Simulation summary

BEEF-vdW run on orthorhombic TaNbPd4 (Cmmm, no. 65), -1% biaxial strain in the (001) plane finished: electronic DOS in a window of about ±0.2 eV centered on the Fermi energy = 0.664 states/eV per atom
PBEsol run on rhombohedral Nb3Mo2Cu2 (R3m, no. 160) (remark: doubtful: the average over energy may be far from the value at the Fermi level itself, and can even change the other way) finished: electronic DOS in a window of about ±0.2 eV centered on the Fermi energy = 1.128 states/eV per atom